Calculated properties

orthorhombic KAgO2 (Pmmm), -3% equibiaxial strain in (001) | AM05 | direction-averaged hole mass m_h (harmonic mean) 1.666 m_e | strain energy E_s 11.35 meV/atom | direction-averaged in-plane stress σ_ip (positive for tension) -3.891 GPa
La2PtNi3 (R-3m), on the lattice of Ca2PtNi3 | DFT-PBEsol | C33 257.8 GPa | C44 54.91 GPa | Poisson's ratio (Hill) 0.352 | aggregate compressional wave velocity V_P 4.700 km/s | isotropic aggregate V_S 2.244 km/s | Θ_D (elastic) 300.7 K